DFT results

PBEsol (partly with r2SCAN force constants) + T-matrix and Boltzmann transport gives the point defect Se_P in cubic indium(III) phosphide in F4̄3m, No. 216 (+1 charge state, 1 × 10²⁰ defects per cm³, excluding phonon scattering by free carriers) (remark: the same calculation in r2SCAN missed its lab check on dopants that give free carriers; the defect's scattering is probably a little low) a relative decrease in lattice thermal conductivity κL at 300 K of 43 % and an excess thermal resistivity at 300 K of 15 m K/kW.